free F$_{2}$(HO)Si-OH
functional: MP2 (PySCF, basis: jun-cc-pV(Q+d)Z)
reaction energy with an F atom: -1.148 eV

hop of sulfur along the 144° Si(II)–O–Si(III) linkage (site 28) in Si(110)/SiO$_{2}$ interface model C
functional: HSE06
formation energy relative to the atom in crystalline Si: 0.32 eV
energy change in the hop: 0.470 eV
migration barrier: 1.17 eV

Ru (11$\bar{2}$3) GB (model 2) with two vacancies (one at the open lattice site, one at the tight lattice site)
functional: PET-MAD (a learned potential)
segregation energy per defect: -1.09 eV
boundary energy: 3.16 J/m²
excess volume: 0.640 Å

Σ7(123) grain boundary in W with H at interstitial site 2
functional: r²SCAN (VASP, on a learned potential's structure, coarse mesh, grain ang: 16, relaxed ang: 12)
segregation energy per defect: -0.96 eV
boundary energy: 1.72 J/m²

P substituting for Si in plane 3 (site 1, 4 Si neighbors) at the a-Co$_{0.50}$Si$_{0.50}$/Si interface, sample 2
functional: r2SCAN
volume added by the dopant: -0.632 Å³
energy left once the dopant is taken out: 0.00013 eV
volume change left once the dopant is taken out, in size: 0.030 Å³

Σ = 3 (111) boundary in copper with carbon occupying interstice 1 (5-fold cell)
functional: r²SCAN (CP2K, on a learned potential's structure, mesh ang: 28, transmission mesh ang: 130)
specific resistance: 0.407 fΩ m²

In substituting for Si in plane 4 (site 1, 4 Si neighbors) at the a-Ti$_{0.50}$Si$_{0.50}$/Si interface, sample 11
functional: a tunnelling model on HSE06 with spin–orbit coupling
log10 of the contact resistivity in Ω cm²: -9.09

Mg hopping along O-Sn(for Si⁴⁺)-O at a Si(110)/SiO2 interface, model B (around 23: Si-O-Si 139° and 128°)
functional: HSE06 (CP2K, on relaxed structures)
formation energy relative to the atom in crystalline Si: -5.92 eV